r²SCAN+rVV10 run on hydroxylated MgO(111), with 13.1 bridging OH per nm², band of the O-H stretch of OH bonded to three Mg (6 modes per cell) at the reacting site before the step O-H* + MoO2Cl2 → O-MoO2Cl* + HCl, 0.9 nm² cell finished: mean bond length ⟨r⟩ of the stretching bonds = 0.954 Å, bond-projected interatomic force constant in Cartesian coordinates = 52.6 eV/Å²
DD-PBE0 on HSE06 geometries run on m-HfO2, C in an interstitial position, charge +3, spin 1/2, about C1 symmetry, nucleus: O with 4 Hf at 2.10 to 2.29 Å, 2.44 Å from the atom with the most spin (remark: this charge is never the stable one) finished: ¹⁷O isotropic hyperfine coupling constant = -22.2 MHz, uniaxial hyperfine constant b of the oxygen-17 nucleus (A∥ = a + 2b) = -6.73 MHz, ¹⁷O quadrupolar coupling constant CQ = -1.26 MHz, net spin within the atom's Voronoi cell = 0.045 electrons
transition-state theory on ωB97M-V//r²SCAN+rVV10 run on a-Si3N4 surface bearing 4.3 NH2 groups and 4.3 NH groups per nm², dicarbonyl(methylcyclopentadienyl)(nitrosyl)molybdenum adsorbed on a full inhibitor layer of acetic acid (bound by AcOH + NH2* → C2H3O2* + NH3; 4.3 per nm²), less one molecule per cell,, 1.16 nm² supercell, gas pressure 10 Pa (remark: not checked against measurements; one patch of a glass that a learned potential made; the slab has a lower form; with estimated vibrations) finished: log10 of the equilibrium fractional coverage by the intact molecule at 250 °C, ignoring reactions = -5.5
RPBE-D3//r²SCAN+rVV10 run on adsorbed HfCl4 on fluorinated bixbyite-phase Y2O3(111) with an F density of 9.3 nm⁻², undissociated, 0.52 molecules/nm² (remark: not checked against measurements; one of several forms of this termination) finished: E_slab+ads − E_slab − E_ads,free = -1.84 eV